{"formula": "intermetallic MoNi5", "sg": "P-62m", "xc": "PBEsol", "computed band gap [eV]": 0.00}
{"formula": "yttrium scandium antimonide (YScSb2)", "case": "(001)-oriented film, about 8 Å thick ({110} on the underlying cubic axes)", "xc": "HSEsol", "computed band gap [eV]": 0.00}
{"formula": "intermetallic CeYAg4In2", "sg": "P4/mmm", "xc": "r2SCAN", "computed band gap [eV]": 0.00}
{"formula": "RaAg2SnS4", "sg": "I222", "xc": "HSE06", "computed band gap [eV]": 1.56}
{"formula": "FrHPo (010) surface", "sg": "Amm2", "case": "9.4 Å film", "xc": "HSE06", "computed band gap [eV]": 0.00}
{"formula": "tantalum vanadium nitride (TaVN)", "sg": "P3m1", "case": "(11-20) slab, 4.5 Å film", "xc": "HSE06", "computed band gap [eV]": 0.00}
{"formula": "cesium lead bromide (100) surface", "sg": "Cmcm", "case": "6.7 Å film", "xc": "HSE06", "computed band gap [eV]": 2.36}
{"formula": "scandium cobalt iron germanide (ScCoFeGe2)", "sg": "I-4m2", "case": "(100) slab, 7.7 Å film", "xc": "HSE06", "computed band gap [eV]": 0.00}
{"formula": "intermetallic Mg2ScPd2 (11-20) surface", "sg": "P-3m1", "case": "9.0 Å film", "xc": "HISS", "computed band gap [eV]": 0.00}
{"formula": "Cu2Pd3O8", "sg": "Imm2", "xc": "r2SCAN", "computed band gap [eV]": 0.00}
{"formula": "magnesium zinc oxide (Mg2ZnO3)", "sg": "Cmmm", "case": "(010) slab, 19.1 Å film", "xc": "N12-SX", "computed band gap [eV]": 3.12}
{"formula": "Ir3B2", "sg": "Fdd2", "xc": "HSE06", "computed band gap [eV]": 0.00}